{"compound": "V4C3N", "space_group": "R-3m", "method": "r2SCAN meta-GGA", "energy of formation [eV per atom]": -0.67}
{"compound": "RhAu3Sb2", "space_group": "P21/m", "method": "r2SCAN+rVV10", "energy of formation [eV per atom]": -0.20}
{"compound": "CoFe3O6", "space_group": "R3", "method": "r2SCAN meta-GGA", "energy of formation [eV per atom]": -1.56}
{"compound": "ScTi2Mn", "space_group": "I4/mmm", "method": "r2SCAN meta-GGA", "energy of formation [eV per atom]": -0.04}